Calculated properties

[PET-MAD-S 1.6 (machine-learned potential)] PdTa2S4Te2 [No. 8] (remark: doubtful: it includes the strain energy of another functional's geometry): E_form = -0.8 eV/atom
[PBE+D3(BJ)] AlIn3Ga2Se4S2 [No. 8]: E_form = -0.6 eV/atom
[DFT-PBEsol] Hf3TiO8 [No. 71]: E_form = -3.5 eV/atom
[MS2] Si4GeSn3 [No. 160] (remark: doubtful: it includes the strain energy of another functional's geometry): E_form = 0.2 eV/atom
[DFT-PBE] K2Se3 [No. 36] (remark: doubtful: it includes the strain energy of another functional's geometry): E_form = -0.8 eV/atom
[DFT-PBEsol] Ni2GeSi [No. 4] (remark: doubtful: it includes the strain energy of another functional's geometry): E_form = -0.3 eV/atom
[rSCAN] InBi2GaO6 [No. 146] (remark: doubtful: it includes the strain energy of another functional's geometry): E_form = -1.6 eV/atom
[DFT-PBEsol] Ta3Nb5 [No. 47]: E_form = 0.0 eV/atom
[rev-vdW-DF2] As2Se3 [No. 12], ultrathin sheet, layer count 1 (remark: doubtful: it includes the strain energy of another functional's geometry): E_form = 0.0 eV/atom
[DFT-PBE] Ta3NbP4 [No. 5] (remark: doubtful: it includes the strain energy of another functional's geometry): E_form = -1.0 eV/atom
[DFT (LDA)] CuSnO2 [No. 99], ultrathin sheet, layer count 1: E_form = -0.9 eV/atom
[PW91] Ca2Bi [No. 139] (remark: doubtful: it includes the strain energy of another functional's geometry): E_form = -0.8 eV/atom